Calculated properties

gas-phase dissociative ionization e⁻ + ZrCpCl → ZrCp + Cl⁺ + 2 e⁻ / r²SCAN-D4//ωB97X-D3(BJ) (remark: not checked against measurements; a ground state's spin is unsure) / thermochemical onset at 0 K 18.57 eV
gas-phase reaction e + MoF5(SH) → MoF4(SH) + F⁺ + 2e / B2GP-PLYP-D3(BJ)//ωB97X-D3(BJ) (remark: not checked against measurements) / thermochemical onset at 0 K 20.51 eV
loss of Cl⁻ from SiCl2(OH)2 on gas-phase electron attachment to leave neutral SiCl(OH)2 / PBE0-D3(BJ)//ωB97X-D3(BJ) (remark: not checked against measurements) / thermochemical onset at 0 K 1.29 eV
gas-phase ion-pair formation e⁻ + MoCpMe → MoMe⁺ + Cp⁻ + e⁻ / r²SCAN-D4//ωB97X-D3(BJ) (remark: not checked against measurements) / thermochemical onset at 0 K 8.84 eV
the gas-phase dissociative ionization e⁻ + CrCl4 → CrCl3⁺ + Cl + 2 e⁻ / B2GP-PLYP-D3(BJ)//ωB97X-D3(BJ) (remark: not checked against measurements; spin-contaminated) / thermochemical onset at 0 K 12.65 eV
electron-impact fragmentation of TaCl4(NH2) gas into the cation TaCl3(NH2)⁺ and the atomic anion Cl⁻ / PBE0-D3(BJ)//ωB97X-D3(BJ) (remark: not checked against measurements) / thermochemical onset at 0 K 7.08 eV
gas-phase dissociative ionization e⁻ + AlMe2(OSiH3) → AlMe(OSiH3) + CH3⁺ + 2 e⁻ / r²SCAN-D4//ωB97X-D3(BJ) (remark: not checked against measurements) / thermochemical onset at 0 K 13.40 eV
gas-phase ion-pair formation e⁻ + SnMe3(CH2Ph) → SnMe3⁺ + CH2Ph⁻ + e⁻ / r²SCAN-D4//ωB97X-D3(BJ) (remark: not checked against measurements) / thermochemical onset at 0 K 7.83 eV
gas-phase dissociative ionization e⁻ + OMCTS → C7H21O4Si4⁺ (SMILES C[Si]1O[Si](C)(C)O[Si](C)(C)O[Si](C)(C)O1) + CH3 + 2 e⁻, parent molecule: octamethylcyclotetrasiloxane / PBE0-D3(BJ)//ωB97X-D3(BJ) (remark: not checked against measurements) / thermochemical onset at 0 K 9.53 eV
gas-phase dissociative ionization e⁻ + ZrEt4 → ZrEt3 + C2H5⁺ + 2 e⁻ / PBE0-D3(BJ)//ωB97X-D3(BJ) (remark: not checked against measurements) / thermochemical onset at 0 K 11.00 eV
the gas-phase dissociative ionization e⁻ + SiF(NH2)3 → Si(NH2)3 + F⁺ + 2 e⁻ / ωB97M-V//ωB97X-D3(BJ) (remark: not checked against measurements) / thermochemical onset at 0 K 24.52 eV
loss of H⁻ from N2H2 on gas-phase electron attachment to leave neutral N2H, parent molecule: diazene / ωB97M-V//ωB97X-D3(BJ) (remark: not checked against measurements) / thermochemical onset at 0 K 1.87 eV
gas-phase electron-impact dissociative ionization Rh(C2H4)(CO) + e⁻ → C2H4⁺ + Rh(CO) + 2e⁻ / ωB97M-V//ωB97X-D3(BJ) (remark: not checked against measurements; unsure, as CCSD(T) disagrees) / thermochemical onset at 0 K 11.45 eV
gas-phase reaction e + MoOClI → MoClI + O⁺ + 2e / PBE0-D3(BJ)//ωB97X-D3(BJ) (remark: not checked against measurements) / thermochemical onset at 0 K 20.23 eV
gas-phase dissociative electron attachment e⁻ + SnEt → Sn + C2H5⁻ / r²SCAN-D4//ωB97X-D3(BJ) (remark: not checked against measurements; an atom's spin-orbit lowering may be too small) / thermochemical onset at 0 K 2.31 eV
fragmentation of gaseous TiCl2(NH2)2 into TiCl2(NH2) and NH2⁻ upon electron capture / B2GP-PLYP-D3(BJ)//ωB97X-D3(BJ) (remark: not checked against measurements) / thermochemical onset at 0 K 2.89 eV
gas-phase dissociative electron attachment e⁻ + LaHEt2 → LaHEt⁻ (rearranged) + C2H5 / PBE0-D3(BJ)//ωB97X-D3(BJ) (remark: not checked against measurements) / thermochemical onset at 0 K 1.99 eV
electron-impact fragmentation of WOCl gas into the cation WO⁺ and the atomic anion Cl⁻ / ωB97M-V//ωB97X-D3(BJ) (remark: not checked against measurements) / thermochemical onset at 0 K 8.91 eV
gas-phase reaction e + GeFBr2 → GeBr2 + F⁺ + 2e / r²SCAN-D4//ωB97X-D3(BJ) (remark: not checked against measurements) / thermochemical onset at 0 K 20.96 eV
gas-phase dissociative electron attachment e⁻ + n-C3F7OCF=CF2 → CF3CFCF2OCFCF2 + F⁻, parent molecule: perfluoro(propyl vinyl ether) / ωB97M-V//ωB97X-D3(BJ) (remark: not checked against measurements) / thermochemical onset at 0 K 1.66 eV
gas-phase reaction e + Cu(O2CH)2 → Cu(O2CH)⁻ + O2CH (dissociative attachment, rearranged anion) / B2GP-PLYP-D3(BJ)//ωB97X-D3(BJ) (remark: not checked against measurements) / thermochemical onset at 0 K 1.91 eV
dissociative electron capture by gaseous TaF5(PH3) to form atomic fluorine and TaF4(PH3)⁻ (a loose cluster of fragments) / r²SCAN-D4//ωB97X-D3(BJ) (remark: not checked against measurements) / thermochemical onset at 0 K 4.85 eV
loss of a neutral Al atom on electron ionization of gaseous Al(AsH3) to leave AsH3⁺ and 2 free electrons / PBE0-D3(BJ)//ωB97X-D3(BJ) (remark: not checked against measurements) / thermochemical onset at 0 K 10.04 eV
e + CFClI → I + CFCl+ + 2e (dissociative ionization, gas phase) / PBE0-D3(BJ)//ωB97X-D3(BJ) (remark: not checked against measurements) / thermochemical onset at 0 K 11.43 eV
electron-impact fragmentation of C2F3Cl gas into the cation CF2CCl⁺ and the atomic anion F⁻, parent molecule: chlorotrifluoroethylene / B2GP-PLYP-D3(BJ)//ωB97X-D3(BJ) (remark: not checked against measurements; a ground state's spin is unsure) / thermochemical onset at 0 K 11.03 eV
electron-impact production of Br⁺ from gaseous TeBr with neutral Te and 2 free electrons in the final state / PBE0-D3(BJ)//ωB97X-D3(BJ) (remark: not checked against measurements) / thermochemical onset at 0 K 14.08 eV
the gas-phase dissociative electron attachment e⁻ + CuBr → Cu⁻ + Br / r²SCAN-D4//ωB97X-D3(BJ) (remark: not checked against measurements; includes a large, rough spin-orbit shift) / thermochemical onset at 0 K 2.09 eV
the gas-phase dissociative ionization e⁻ + Ni(CO)2(OH2) → Ni(CO)(OH2) + CO⁺ + 2 e⁻ / ωB97M-V//ωB97X-D3(BJ) (remark: not checked against measurements) / thermochemical onset at 0 K 15.28 eV
the gas-phase ion-pair formation e⁻ + GaMe3(SMe2) → GaMe3⁻ + Me2S⁺ + e⁻ / B2GP-PLYP-D3(BJ)//ωB97X-D3(BJ) (remark: not checked against measurements) / thermochemical onset at 0 K 9.31 eV
gas-phase dissociative electron attachment e⁻ + TaCl4(OSiMe3) → TaCl4 + OSiMe3⁻ / ωB97M-V//ωB97X-D3(BJ) (remark: not checked against measurements) / thermochemical onset at 0 K 1.95 eV
gas-phase ion-pair formation e⁻ + GeF4(NHMe2) → GeF3(NHMe2)⁺ + F⁻ + e⁻ / r²SCAN-D4//ωB97X-D3(BJ) (remark: not checked against measurements) / thermochemical onset at 0 K 8.55 eV
gas-phase dissociative electron attachment e⁻ + WO2(NEtMe)2 → WO(NEtMe)2⁻ + O / r²SCAN-D4//ωB97X-D3(BJ) (remark: not checked against measurements) / thermochemical onset at 0 K 7.18 eV